Calculations on Sc₂O [P3̄m1, No. 164] with LDA (remark: doubtful: it includes the strain energy of another functional's geometry) yield a formation energy of -2.23 eV per atom.
Calculations on LuTaN₂ [P6₃/mmc, No. 194] with rev-vdW-DF2 yield a density of states within about 0.2 eV of the Fermi energy of 0.020 states/eV per atom.
With PBEsol, we obtain for ordered Mg₀.₅Zn₀.₅Se [I4̄2d, No. 122] a conduction-band effective mass of 0.14 m_0.
With r2SCAN, we obtain for Au₃PS₄ [P4̄3m, No. 215] a density of states within about 0.2 eV of the Fermi energy of 0.090 states/eV per atom.
Calculations on AgNCO [Cmcm, No. 63] with MACE-MPA-0+D3(BJ) (machine-learned potential) (remark: without LO-TO splitting) yield a maximum zone-center phonon frequency (no LO-TO splitting) of 2036 cm⁻¹.
Calculations on Rb₂TeS₂ [Cmc2₁, No. 36] with HSE06 yield a formation energy of -0.89 eV per atom.
Calculations on BaZn3Al4 [P4/mmm] with HSE06 yield a density of states within about 0.2 eV of the Fermi energy of 0.354 states/eV per atom.
With PET-OMAD-S (machine-learned potential), we obtain for 3R β-CuCNS [R3m] a single-crystal elastic constant C44 of 8.92 GPa, a polycrystalline Poisson's ratio ν (Hill average) of 0.354, a polycrystalline longitudinal elastic wave velocity v_l of 5.018 km/s, an aggregate shear-wave velocity V_S of 2.383 km/s and an elastic-constant Debye temperature T_D of 313.0 K.
Calculations on BiAlTe3 [P21/m] with PBEsol yield a hole effective mass m_h* harmonically averaged over directions of 0.280 m_0, an arithmetic mean of the Voigt and Reuss shear moduli of 15.36 GPa, a Hill-averaged Young's modulus of 39.70 GPa, a polycrystalline Poisson's ratio ν (Hill average) of 0.292 and a polycrystalline longitudinal elastic wave velocity v_l of 2.811 km/s.
With HSE06, we obtain for Cd₂Ge [Fm3̄m, No. 225] a K_0 of 52 GPa.
With PBEsol+D3(BJ)+SOC, we obtain for Sr2Al3Ge [R-3m] (on the lattice of Sr2Al3Sn) a density of states within about 0.2 eV of the Fermi energy of 0.464 states/eV per atom.
With HISS, we obtain for Na₂Al₂OSe₃ [C2, No. 5] (remark: without LO-TO splitting) a maximum zone-center phonon frequency (no LO-TO splitting) of 815 cm⁻¹.